Calculated properties

Calculations on 1T-PdSe2 (pressurized to 1 GPa) with optPBE-vdW yield an electronic DOS in a window of about ±0.2 eV centered on the Fermi energy of 0.428 states/eV per atom and a Fermi-surface average of vF of 5.305 10⁵ m/s.